Computed values

CuInS₂ (110) [I-42d]/InGaP₂ (100) [P-4m2] [zincblende (110)] heterostructure by r2SCAN+rVV10 (remark: not checked against measurements) => valence offset (film less substrate) 0.28 eV, conduction offset (film less substrate) -0.75 eV
BaNiO₃ (10-10) [P6₃/mmc]/NaBiO₃ (0001) [R-3] heterostructure by r2SCAN+rVV10 with HSE06 band edges => valence offset (film less substrate) 1.22 eV, conduction offset (film less substrate) 1.78 eV